1. Si(100)-(2×1):H with one H on each dimer atom, etch step (*Si)2(*SiH)SiH + HF(g) + H2O(g) → (*Si)(*SiH)SiHF + *SiH + H2O(g) (HF breaking the Si-Si back bond, with H2O as the proton's relay), lateral cell area of 1.18 nm²: transition-state theory on r2SCAN+rVV10 (remark: this method missed its lab check on barriers) log10 of the kinetic constant in s⁻¹ for the adsorbed molecule passing over the barrier at 25 °C -13.2, log10 of the kinetic constant in s⁻¹ for the adsorbed molecule passing over the barrier at 250 °C -2.9, log10 of the kinetic constant in s⁻¹ for the adsorbed molecule passing over the barrier at 600 °C 2.5